[MACE-MPA-0 (machine-learned potential)] Hf6Nb2CrIn3 in Cmmm: E_form = -0.09 eV per atom
[DFT (r2SCAN)] Ag2HgBr2I2 in P1, -0.75% (010) biaxial strain: lowest Γ-point phonon frequency excluding acoustic modes (imaginary reported as negative) = 20.41 cm⁻¹, average ε∞ = 4.609, n∞ (orientational average) = 2.147
[DFT (r2SCAN)] Ba2AlAsO6 in Fm-3m: lowest Γ-point phonon frequency excluding acoustic modes (imaginary reported as negative) = 155.0 cm⁻¹, Δn (ne − no) = 0.000
[DFT (PBEsol)] ScV3Ru4 in P4/mmm: calculated band gap = 0.00 eV
[r2SCAN+rVV10] Cr2IrAu5 in I4/mmm: net magnetic moment μ = 1.01 μ_B/atom
[PET-OMat-S (machine-learned potential)] GaGeP in P3m1, +4.5% shear deformation between [0001] and [11-20]: lowest Γ-point phonon frequency excluding acoustic modes (imaginary reported as negative) = 58.80 cm⁻¹
[DFT (r2SCAN)] Mg3Sc6Hf2Ti in Cmmm: E_form = -0.02 eV per atom
[PET-OMat-S+D3(BJ) (machine-learned potential)] Al3PSb2 in P3m1, using the Ga3PSb2 cell parameters: lowest Γ-point phonon frequency excluding acoustic modes (imaginary reported as negative) = 31.94 cm⁻¹
[hybrid DFT (HSE06)] MnFe2Al in Fm-3m, on the lattice of MnFe2Ga: average DOS within approximately ±0.2 eV of the Fermi level = 0.623 states/eV per atom, spin polarization near the Fermi level = -63.89 %, maximum site-projected spin moment = 4.012 Bohr magnetons
[hybrid DFT (HSE06)] AlInWO6 in P312: calculated minimum direct band gap = 3.943 eV
[MEAM (force field)] L12 PtNi3, +1% (001) biaxial strain: E_strain = 1.877 meV atom⁻¹, average in-plane stress (tensile positive) = 2.482 GPa
[AM05] Al7P4Sb2As in P1 (remark: doubtful: it includes the strain energy of another functional's geometry): ΔH_mix relative to Al7P4Sb3 (R3) and Al7P4As3 (R3) = 4.376 meV atom⁻¹
[DFT (PBEsol)] zinc-blende MgSe in F-43m, +1.2% biaxial strain in the (111) plane: E_strain = 1.877 meV atom⁻¹, average in-plane stress (tensile positive) = 0.975 GPa
[DFT (r2SCAN)] Na2CaSnSTe3 in Cm: Voigt–Reuss–Hill shear modulus = 5.09 GPa, Hill-averaged Young's modulus = 14.17 GPa, Poisson's ratio from the Hill-averaged bulk and shear moduli = 0.392, vL (polycrystal) = 2.883 km s⁻¹, transverse sound velocity vt of the polycrystalline aggregate = 1.215 km s⁻¹
[r2SCAN+D3(BJ)] cesium metaniobate in R3m (remark: doubtful): harmonic mean of the directional hole effective masses = 2.318 m0
[WC] Ni2AuIn in P4/mmm: lowest Γ-point phonon frequency excluding acoustic modes (imaginary reported as negative) = 97.82 cm⁻¹
[hybrid DFT (HSE06)] Ga3BN4 in P-43m: ΔH_mix relative to BN (F-43m) and GaN (F-43m) = 215.9 meV atom⁻¹
[DFT (r2SCAN)] iron hemiboride in C2/m: lowest Γ-point phonon frequency excluding acoustic modes (imaginary reported as negative) = 199.0 cm⁻¹
[hybrid DFT (HSE06)] Ti4PAsBiSb in P2/m: V/N = 18.8 A^3/atom
[GLLB-SC] BeZnTe2 in P-4m2: calculated band gap = 2.52 eV
[DFT (PBEsol)] half-Heusler lithium zinc nitride: unit-cell parameter a = 4.859 Å, mass density = 4.997 g/cm^3, mean distance to the closest neighbouring atom = 2.104 Å [measured: a = 4.877 Å (C1_b, ordered), density 4.61 g/cm³ (antifluorite type)]
[mBEEF] RhAlI6 in C2 (remark: doubtful: it includes the strain energy of another functional's geometry): E_form = -0.66 eV per atom
[PET-OMAD-S (machine-learned potential)] ZnGa3Al4 in Imm2: V/N = 16.9 A^3/atom
[PET-OMAD-S (machine-learned potential)] ordered InP0.8Sb0.2 in I-4m2, -3% (001) biaxial strain: E_strain = 11.85 meV atom⁻¹, average in-plane stress (tensile positive) = -2.361 GPa